Q: What does LAK on r2SCAN geometries give for a Zn atom (neighbours O at 1.89, 1.94 and 2.16 Å; H at 1.82 Å; nearest metal Zn at 2.83 Å; 1.82 Å from the defect) at an O vacancy holding two H (charge 0; as two H on metals; the missing O was bonded to 1 In and 3 Zn; nearest metals Zn at 1.9 Å, In at 2.0 Å, Zn at 2.1 Å, Zn at 2.9 Å and Zn at 3.1 Å) in low-density amorphous InGaZnO4 (4.75 g/cm³) (remark: such values missed their lab check; a learned potential made the glass)?
A: The ⁶⁷Zn NQCC (C_Q) is -29.8 MHz and the EFG asymmetry parameter η is 0.51.